DFT results

PW91 predicts that a (100)-oriented surface of SbVTe4 (space group Pmn2_1) (7.2 Å slab) has an electronic DOS in a window of about ±0.2 eV centered on the Fermi energy of 0.599 states/eV per atom.

PBE gives a (10-10)-oriented surface of RuAl2 (space group P-3m1) (14.8 Å slab) (remark: doubtful) an electronic DOS in a window of about ±0.2 eV centered on the Fermi energy of 0.589 states/eV per atom.